Simulation summary

Calculations on Bi_2 on single-layer MoTe₂ (minimum-energy configuration found, non-reacted with the surface) with r2SCAN+rVV10 (remark: this method missed its lab check) yield an average adatom–adatom binding energy per atom of the cluster, isolated-adatom reference (positive = attractive) of 0.97 eV, a detachment energy of one atom to an isolated adatom of 1.94 eV and an Eb/n relative to isolated gas-phase atoms (positive = bound) of 1.34 eV.
Calculations on a C atom (in C8H24N4Zr; bonded to 3 H and N; one of 8 alike) of reacted Zr(NMe2)4 (split into C6H18ClN3Zr (with Cl from the slab, with no bond to the surface) and C2H6N (on Si)) on Si(100)-(2×1):Cl with Cl–Si–Si–Cl dimers (surface coverage 0.85 nm⁻²) with HSE06 ΔSCF on r2SCAN+rVV10 geometries (remark: not checked against measurements; other products may be lower) yield a C 1s core-level binding-energy shift relative to C bonded to 3 H and N in gaseous Zr(NMe2)4, averaged over 8 such atoms of 0.09 eV.
With r2SCAN on HSE06 geometries, we obtain for Ag on Hf's site in monoclinic HfO2 (space group P21/c) (charge 0, spin 1/2, about C1 symmetry, nucleus: O with 3 Hf at 2.06 to 2.16 Å and 1 O at 2.36 Å, 2.36 Å from the atom with the most spin) (remark: in a test radical the isotropic part was over 25% off the all-electron value) a ¹⁷O isotropic hyperfine coupling constant of -43.4 MHz and a uniaxial hyperfine constant b of the oxygen-17 nucleus (A∥ = a + 2b) of -33.5 MHz.
With r2SCAN+rVV10, we obtain for an isolated slab with 6 metal-atom layers built from bulk ferroelectric Pca21 ZrO₂ in the (010) orientation (c-axis polarization, 1 HCl added to each side of the slab, in-plane cell area 27 Å²) (remark: not checked against measurements; the bare film is only metastable; sensitive to the arrangement of H) an IP − IP_bare (each from the bulk valence band edge and averaged over both faces) of 0.63 eV.
Calculations on the Langmuir–Hinshelwood step RhF₆* + Zn* → RhF₅* + ZnF* on the (111) surface of Rh precovered with 15.9 Zn per nm² (1.01 nm² surface supercell) with rev-vdW-DF2 (remark: this method missed its lab check on clean surfaces' barriers; it may split as it lands; the barrier may be too low, as DFT didn't follow the whole path; a lower minimum lies just before the saddle; DFT didn't follow the whole path; the top lies below the separated reactants or products) yield an Ea relative to separately adsorbed reactants of -0.22 eV.
With PBEsol ΔSCF on r2SCAN+rVV10 geometries, we obtain for a C atom (bonded to 3 H and C) of intact adsorbed EtSH on OH-terminated amorphous Ta₂O₅ (4.7 OH nm⁻²) (surface coverage 0.79 nm⁻²) (remark: not checked against measurements; one small patch, and a learned potential made the glass; the surface is metastable, as it has a lower form) a shift in carbon 1s binding energy from that of C bonded to 3 H and C in ethyl mercaptan vapor of -1.35 eV.
With harmonic transition-state theory on rev-vdW-DF2, we obtain for H₂O* → OH* + H* on Ir(211) precovered with 9.1 O/nm² (1.09 nm² surface supercell) (remark: this method missed its lab check on clean surfaces' barriers; the layer has a lower arrangement that the search missed; the search may have missed a lower arrangement of the layer) a log10 of the forward rate constant in s⁻¹ at 200 °C of -0.2, a log10 of the forward rate constant in s⁻¹ at 300 °C of 2.1, a log10 of the forward rate constant in s⁻¹ at 400 °C of 3.7 and a log10 γ (reaction probability per gas-phase collision with the surface, no blocking by the layer, 300 °C) of -5.9.
Calculations on the P-Sn pair (PSi–SnSi) in quartz (silicon dioxide) (space group #154) (total spin moment of 1 μB in the 0 charge state and 0 μB in the -1 charge state, with a metastable structure in the 0 charge state) with HSE (remark: one vibration describes it poorly; such values missed their lab check) yield a HR factor, q = 0, starting at the q = -1 geometry of 54, an effective mode energy in charge state 0, one-dimensional 0/-1 configuration coordinate of 26 meV, a HR factor, q = -1, starting at the q = 0 geometry of 63, an effective mode energy in charge state -1, one-dimensional 0/-1 configuration coordinate of 24 meV, a 0 K emission peak width (FWHM) for capture of a CBM electron by the 0 charge state of 0.54 eV and a luminescence band width at 0 K for capture of a hole by the defect with charge -1 of 0.53 eV.
Calculations on Si diffusion by exchange with a vacancy in purple gold (AuAl₂) (space group #225) (Al-site species + V_Al pair, chemical-potential range cut off by elemental precipitation or spontaneous vacancies, stability against other compounds not imposed) with RPBE on r2SCAN geometries (remark: the same calculation in r2SCAN missed its lab check; diffusion in real samples may be far faster) yield a diffusion activation energy at the equilibrium vacancy concentration under Au-rich conditions of 1.68 eV and a diffusion activation energy at the equilibrium vacancy concentration under Al-rich conditions of 2.31 eV.
With PBE0-D3(BJ)//ωB97X-D3(BJ), we obtain for the protonolysis channel of the gas-phase Ga(CH₃)₃ + CH₃C(O)OH reaction leading to Ga(CH₃C(O)O)(CH₃)₂ + CH₄ a ΔHr(T = 298 K) of -154.0 kJ/mol.
Calculations on a surface Al atom (bonded to 3 O, and to F of the adsorbate; 0.4 Å above the adsorbate-free surface's top heavy atom) beside reacted SF4 (split into F3S (on O) and F (on Al)) on clean α-Al₂O₃(0001) (surface coverage 0.73 nm⁻²) with PBEsol ΔSCF on r2SCAN+rVV10 geometries (remark: its lab check passed, but had no case like this; other products may be lower) yield an aluminum 2p3/2 core-electron binding energy shift (ΔCEBE) from the same level in the substrate of -0.53 eV.
With r²SCAN, we obtain for a Cl substitutional on C (ClC) in 4H-silicon carbide (space group #186) (polytype 4H, defect charge +1, C position with 4-fold Si coordination at 1.88-1.90 Å) (remark: such values missed their lab check; the ground state's spin is unsure; the frozen core may make Si's shifts 10 to 20% too large) an initial-state Si 2p core-level binding energy shift relative to the pristine crystal for an atom 2.2 Å from the defect center of 1.38 eV, a silicon 2p initial-state core-level shift (CLS) in binding energy with respect to the pristine crystal, for the one atom with the lower value among 2 inequivalent types 2.3 Å from the center of the defect of 1.27 eV, an initial-state Si 2p core-level shift (CLS, binding-energy scale) from pristine bulk for one atom in the shell 2.3 Å from the defect center, higher in value of the shell's 2 site classes of 1.33 eV and an initial-state Si 2p core-level binding energy shift relative to the pristine crystal for an atom 2.6 Å from the defect center of -0.34 eV.
With r²SCAN, we obtain for a Ga atom (bonded to 4 O; to 5 O without the defect; 3.99 Å from the defect) at an O vacancy (charge +2; the missing O was bonded to 2 Ga and 1 Zn; nearest metals Ga at 1.6 Å, Ga at 2.4 Å, Zn at 2.8 Å, Ga at 3.4 Å and Ga at 3.6 Å) in amorphous Ga-Zn oxide (Ga:Zn = 5:1) (remark: such values missed their lab check; a learned potential made the glass) a NQCC C_Q for Ga-71 of 32.1 MHz and an EFG tensor asymmetry of 0.71.
With r2SCAN on r2SCAN+rVV10 geometries, we obtain for an N atom (in a molecule with no bond to the surface; bonded to 2 C and W; one of 2 alike) of intact adsorbed W(NtBu)2(NMe2)2 on β-Si₃N₄(0001) termination carrying 6.0 NH₂ + 6.0 NH per nm² (surface coverage 0.67 nm⁻²) an initial-state Bader charge of N (no core hole) of -1.26 e, a QTAIM charge of N in the presence of the core hole, including the hole's charge of -1.19 e, an increase in the adsorbate's Bader electron population with the core hole (an overestimate of the charge transfer) of 0.05 and a max–min spread in initial-state N 1s chemical shifts among like atoms of 0.08 eV.
Calculations on dangling bond on a silicon atom with two Si and one O nearest neighbors, in the vicinity of the HfO₂/Si(001) interface (0.4 Å into the Si from interface 1, the upper (001) face of Si against HfO2, total charge 0, reaction: Si• + NH3 → Si-NH2 + H) with RPBE + transition-state theory with a kT/h prefactor (remark: one path at one site in one model; the bonds that change differ from those named; the released atom ends up bonded, not free; the products have a lower arrangement; not checked against measurements) yield a common logarithm of the zero-point-corrected back-reaction rate in s⁻¹ at 125 °C of 9.4 and a common logarithm of the zero-point-corrected back-reaction rate in s⁻¹ at 400 °C of 11.1.
With r2SCAN+rVV10 + harmonic transition-state theory on rescaled rev-vdW-DF2 geometries and vibrations, we obtain for out-diffusion of fluorine at the (111) face of palladium (F at 1.7 atoms/nm², initial state the most stable site 2.15–4.3 Å beneath the surface, final state the most stable surface site) (remark: not checked against measurements; a host atom moved far off its site; the saddle leads to a state with a displaced host atom) a rate constant at 200 °C expressed as log₁₀(k/s⁻¹) of 3.3, a rate constant at 300 °C expressed as log₁₀(k/s⁻¹) of 4.9 and a rate constant at 400 °C expressed as log₁₀(k/s⁻¹) of 6.0.
Calculations on a single Ta atom adsorbed on Co(0001) at a biaxial strain of −1.5% with r2SCAN+rVV10 (remark: not checked against measurements) yield a lowest hopping diffusion barrier of 0.205 eV.
Calculations on the O-Zn pair (OP–ZnGa) in gallium(III) phosphide (GaP) (charge-state-specific ground-state geometry) with HSE (remark: not checked against measurements) yield a lowest principal value of the force dipole tensor at defect charge q = 0 (positive when it dilates the crystal) of -9.3 eV, a median of the three elastic dipole tensor eigenvalues for the defect with charge 0 (positive when the crystal tends to expand) of -9.3 eV and a P1 in the 0 charge state (elastic dipole principal values ordered P1 ≥ P2 ≥ P3, positive for dilatation of the crystal) of -1.2 eV.
With r²SCAN, we obtain for the 12 Zn atoms in non-crystalline In–Ga–Zn oxide with [In]:[Ga]:[Zn] = 4:1:1 (defect-free, melt-quenched sample 7) (remark: such values missed their lab check; a learned potential made the glass) a mean absolute ⁶⁷Zn quadrupolar coupling constant C_Q over all sites of 21.9 MHz, a site-averaged magnitude of the ⁶⁷Zn NMR quadrupolar coupling C_Q (8 sites with 4 O in the first coordination shell) of 21.4 MHz and a site-averaged magnitude of the ⁶⁷Zn NMR quadrupolar coupling C_Q (3 sites with 5 O in the first coordination shell) of 15.2 MHz.
With HSE, we obtain for a Pd substitutional on Li (PdLi) in ferroelectric LN (remark: this charge state isn't settled) a nearest-neighbour distance dNN of Pd (neighbour: O), charge +1 of 2.18 Å, a palladium displacement from the lattice site in the +1 charge state of 0.11 Å, a nearest-neighbour distance dNN of Pd (neighbour: O), charge 0 of 2.15 Å, a palladium displacement from the lattice site in the 0 charge state of 0.08 Å, a nearest-neighbour distance dNN of Pd (neighbour: O), charge -1 of 2.17 Å and a palladium displacement from the lattice site in the -1 charge state of 1.02 Å.
With r2SCAN+rVV10, we obtain for α-In₂Se₃-structured In₂S₃ bilayer, face to face through the fourfold sides, AcBbA BcCaB → AcBbA CaAbC sliding (biaxially strained by +2%, stacking written from the bottom layer up, anion sites capitalized) (remark: this method missed its lab check; a layer's own planes slip at some shifts, so it may keep its form only by symmetry) a width of a shear domain wall in the Frenkel–Kontorova model of 3.25 nm.
Calculations on a K substitutional on Al (KAl) in Al₇InN₈ (space group #8) (ordered alloy, Wyckoff position 2a, coordinated by 4 N at an average distance of 1.91 Å) with DD-RSH-CAM (remark: a lower state may be missing) yield a (+/0) level relative to the valence band maximum of 1.52 eV, a (+/0) level's depth below the conduction band minimum of 3.70 eV, a (0/-) level relative to the valence band maximum of 2.00 eV and a (0/-) level's depth below the conduction band minimum of 3.22 eV.
Calculations on Ga on Hf's site next to Ti on Hf's site in HfZrO4 (space group Pc) (polar orthorhombic phase, Hf and Zr in alternate (001) planes, charge 0, spin 1/2, about C1 symmetry, nucleus: Zr with 7 O at 2.03 to 2.29 Å, 3.53 Å from the atom with the most spin) with DD-PBE0 on HSE06 geometries (remark: a lower, rearranged state exists) yield an integrated spin magnetization in the atom's Voronoi volume of -0.003 electrons.
Calculations on a short-circuited metal-insulator-metal stack (metal: Mo(110), insulator: wurtzite Al₀.₆₇Sc₀.₃₃N(0001)) (8 cation planes thick, ordered alloy with zigzag chains of the rarer cation, bcc Mo strained to fit the film, abrupt single-domain model, with Nb in place of the metal of the electrode's first plane at its top interface, polarized toward the top interface) with PBEsol on r2SCAN+rVV10 geometries (remark: the same calculation in HSE06 missed its lab check) yield a Φn (P pointing away from the interface) of 0.82 eV, a Φn (P pointing toward the interface) of 1.10 eV, a p-type Schottky barrier with polarisation pointing away from the interface of 2.04 eV and a Schottky barrier for holes ΦBp (P toward the contact) of 1.75 eV.
Calculations on CH₃NH* on Al/Ru-terminated RuAl(110) with rev-vdW-DF2 yield a net Bader charge of the adsorbate of -0.34 e, an adsorbate-induced work function change, one adsorbate per 1.01 nm² of -0.52 eV and a largest harmonic frequency of the adsorbed species of 3334 1/cm.
With PW6B95-D3(BJ)//ωB97X-D3(BJ), we obtain for the gas-phase protolysis InCl3 + (CH3)2NNH2 → In(CH3N(CH3)NH)Cl2 + HCl a ΔHr(T = 298 K) of 78.7 kJ/mol.
With r2SCAN+rVV10, we obtain for the band of the C-H stretch of CH3 bonded to Si (the higher in wavenumber of 2 such; one mode per cell) at the reacting site after the step SiMe3* → SiMe2* + Me* (earlier: SiMe3(NMe2) dissociates at its bond to NMe2) on clean Ru(0001) surface (1.0 nm² supercell) (remark: such values missed their lab check in r2SCAN+rVV10; the product may have lower forms) a wave number (harmonic) of 3016 1/cm, an anharmonicity-corrected wavenumber (Morse model) of 2884 1/cm and a harmonic wavenumber after deuteration (H → D) of 2195 1/cm.
With r2SCAN+rVV10, we obtain for a rutile cell of 16 TiO₂ formula units in which 1 Mg and 2 Sb occupy Ti sites (lowest-energy configuration found, relaxed to zero stress, space group Cm) (remark: not checked against measurements; the rutile cell can't hold a distortion that may lower it; its symmetry isn't settled) a VBM O fraction of 0.98, a normalised weight w_Ti at the conduction band edge of 0.93 and a normalised weight w_O at the conduction band edge of 0.05.
With TASK, we obtain for an S vacancy with added H near the interface of amorphous SiO2 on monolayer MoS2 (1.5 Å into the monolayer MoS2 from interface 1) (remark: one site in one model; shallow levels aren't counted) a stable charge state with the Fermi level at the VBM of monolayer MoS₂ of 1 e and a stable charge state with the Fermi level at the conduction band minimum of monolayer MoS₂ of -1 e.
With HSE, we obtain for a Si DB (back bonds: 2 Si, 1 O) + H near the HfSiO₄/Si(001) interface (in the silicon layer, 0.6 Å away from interface 2 with HfSiO₄, bottom (001) face) (remark: one site in one model; a lower structure may be missing; this method missed its lab check) a defect passivation energy with chemical potentials set by H₂ molecules (Fermi energy at Si midgap, negative if exothermic) of -1.23 eV.
With GGA-PBEsol, we obtain for Ti randomly substituted for Ni in nickel monosilicide (NiSi) (space group #62) (concentration 6% on the nickel sublattice, 3.1 per 100 sites overall) a r.m.s. atomic displacement √⟨u²⟩ relative to the lattice sites of 0.11 Å and a maximum principal strain relative to the perfect crystal at equal volume, in any cell, ±2 percentage points of 1.3 %.
With PBEsol ΔSCF on HSE06 geometries, we obtain for an O atom (bonded to 3 Al at 1.78 to 1.95 Å; 2.8 Å from the defect's centre; 2.8 Å into the amorphous Al2O3 from the interface) at an O vacancy (charge 0; 4.2 Å into the amorphous Al2O3 from the interface) in a stack of amorphous ZrO₂ on an amorphous Al₂O₃ substrate (remark: atoms' shifts narrowly missed their lab check; one small model of the interface) a defect-induced shift in the O 1s binding energy of the same atom of 0.03 eV, an O 1s core-level shift in the initial-state approximation, with respect to the same atom in the absence of the defect of 0.18 eV and a final-state component of the O 1s CLS vs. the same atom in the defect-free cell of -0.15 eV.